compound, space group, case, functional, remark, result
U2Pt2In(100) surface, P4/mbm, 11.5-Å-thick slab, PBEsol+D3(BJ)-ATM, not the ground state, electronic DOS in a window of about ±0.2 eV centered on the Fermi energy 2.485 states/eV per atom; spin polarization near E_F 68.71 %; largest local spin magnetic moment μ_spin 2.335 μB
MoPt2-type WPt2(010) surface, -, 7.9-Å-thick slab, HSE06, -, electronic DOS in a window of about ±0.2 eV centered on the Fermi energy 0.640 states/eV per atom
TaPd, P4/nmm, -, WC, -, electronic DOS in a window of about ±0.2 eV centered on the Fermi energy 0.577 states/eV per atom; average v_F 4.680 10⁵ m/s
MgNiSi(010) surface, Pnma, 9.9-Å-thick slab, HSE06, -, electronic DOS in a window of about ±0.2 eV centered on the Fermi energy 0.306 states/eV per atom